Calculations on Ge5Si (space group Imm2) with DFT-PBE yield a lattice constant a of 4.042 angstrom, a unit-cell edge length b of 12.12 angstrom and a c-axis length of 5.707 angstrom.
Calculations on body-centered cubic Na with DFT-PBEsol yield a density of states within about 0.4 eV of the Fermi energy of 0.471 states/eV per atom.